First-principles data

Task: estimate the PBEsol+SOC result for a film with its surfaces parallel to the (0001) planes of barium (Ba) (about 14 Å thick, with Eu for the outermost Ba).
Answer: largest on-site spin moment 6.722 μ_B and largest absolute orbital contribution to an atom's magnetic moment 0.118 μ_B